Calculated properties

palladium thiophosphate [P-3m1], uniaxial strain ∥ [1-100]: +3%, transverse dimensions constant / PBE+D3(BJ) / lowest zone-centre optic mode frequency (negative when imaginary): 76.28 cm⁻¹ / direction-averaged optical dielectric constant: 6.975 / static refractive index n(0) averaged over directions: 2.641